Computed values

TaHfC2 (P-3m1) was studied in LDA (remark: doubtful: it includes the strain energy of another functional's geometry), where its formation energy per atom equals -0.43 eV atom⁻¹.

Within LDA, Ba2NBr (R-3m) (remark: doubtful: it includes the strain energy of another functional's geometry) is found to have a formation energy per atom of -1.46 eV atom⁻¹.

Sn2CuIn (P-6m2) was studied in PBEsol, where its formation energy per atom equals 0.09 eV atom⁻¹.

Within PET-MAD-S 1.6 (machine-learned potential), MgGeN2 (R-3m) is found to have a formation energy per atom of -0.52 eV atom⁻¹.

Ca3PbTe4 (Pm-3m) was studied in PET-OMAD-S (machine-learned potential), where its formation energy per atom equals -1.33 eV atom⁻¹.

Within PBE, Ti2HfC3 (I4/mmm) (remark: doubtful: it includes the strain energy of another functional's geometry) is found to have a formation energy per atom of -0.85 eV atom⁻¹.

Within MACE-MPA-0 (machine-learned potential), WCo2Ag (P4/mmm) is found to have a formation energy per atom of 0.47 eV atom⁻¹.

InAuPdSn (P3m1) was studied in r2SCAN, where its formation energy per atom equals -0.37 eV atom⁻¹.